Simulation summary

HfZrNi4Si4 in Cmmm
functional: PBEsol
mean density of states in a window of roughly ±0.2 eV centred on E<sub>F</sub>: 0.588 states/eV per atom

Pb<sub>2</sub>MgNSb in P4/mmm
functional: SCAN
mean density of states in a window of roughly ±0.2 eV centred on E<sub>F</sub>: 0.344 states/eV per atom